DFT results

| Compound | System | Method | Remark | Result |
|---|---|---|---|---|
| Rh(CH2CHCH2)(CO)2* + O* -> Rh(CH2CHCH2)(CO)* + CO2* on Rh (100) | - | r2SCAN+rVV10//rev-vdW-DF2 | the same calculation in rev-vdW-DF2 missed its lab check; the saddle is only one stage's, and another may be higher; DFT didn't follow the whole path | transition-state energy relative to the separately adsorbed reactants 1.21 eV |
| N2H4* + F* -> NH2NH* + HF* on Ir (100) | - | optB88-vdW//rev-vdW-DF2 | the same calculation in rev-vdW-DF2 missed its lab check; a lower minimum lies just before the saddle | transition-state energy relative to the separately adsorbed reactants 0.25 eV |
| step H2O* + Cl* → HCl* + OH* on Mo(321) with a preadsorbed Cl coverage of 7.2 nm⁻² | slab cell with a surface area of 1.11 nm² | RPBE//rev-vdW-DF2 | - | transition-state energy relative to the separately adsorbed reactants 0.86 eV; reverse Ea relative to isolated adsorbed products 0.45 eV |
| the reaction ZrCpCl3* + AlH3* → ZrCpCl2* + AlH3Cl* on Al-terminated D023-ZrAl3(110) | - | rev-vdW-DF2 | this method missed its lab check; the saddle is mainly another motion than the bond's breaking; further bonds break past the saddle | transition-state energy relative to the separately adsorbed reactants 0.51 eV |